{"formula": "a-InGaZnO4", "case": "O atom (bonded to 1 In, 2 Ga and 1 Zn at 1.85 to 2.21 Å), melt-quench model no. 6, without defects", "xc": "LAK on r2SCAN geometries", "remark": "such values missed their lab check; a learned potential made the glass", "quadrupole coupling C_Q of ¹⁷O [MHz]": -1.90}